Computed values

Q: What does RPBE ΔSCF on r²SCAN+rVV10 geometries give for a surface Co atom (bonded to 9 Co, and to C of the adsorbate; 0.1 Å above the adsorbate-free surface's top heavy atom; one of 3 alike) beside the adsorbed product of the step InMe3 → InMe2* + Me* on bare Co(0001) surface (coverage 1.19 per nm²) (remark: its lab check passed, but had no case like this; the product may have lower forms; about the mean of a spin-split line)?
A: The Co 2p3/2 binding energy shift relative to the substrate peak is -0.13 eV.

Task: estimate the HSE06 ΔSCF on r²SCAN+rVV10 geometries result for a Co atom (bonded to 5 C and Co; one of 2 alike) of intact adsorbed dicobalt hexacarbonyl tert-butylacetylene on monoclinic ZrO₂(1̄11) hydroxylated to 4.5 bridged OH groups/nm² (coverage 0.75 per nm²) (remark: not checked against measurements; at best metastable, as a reacted form is lower; less sure, as electrons probably drifted into a level that the hole pulls down; less sure for a transition metal in a compound).
Answer: core-level Co 2p3/2 binding-energy shift (relative to Co bonded to 5 C and Co in gaseous CCTBA) -0.60 eV

Q: What does PBEsol ΔSCF on r²SCAN+rVV10 geometries give for a Co atom (in a molecule with no bond to the surface; bonded to 5 C and Co; one of 2 alike) of intact adsorbed dicobalt hexacarbonyl tert-butylacetylene on Si₃N₄(0001) (β phase, NH₂: 6.0 nm⁻², NH: 6.0 nm⁻²) (coverage 0.67 per nm²) (remark: not checked against measurements; less sure, as electrons probably drifted into a level that the hole pulls down; less sure for a transition metal in a compound)?
A: The core-level Co 2p3/2 binding-energy shift (relative to Co bonded to 5 C and Co in gaseous CCTBA) is -1.07 eV.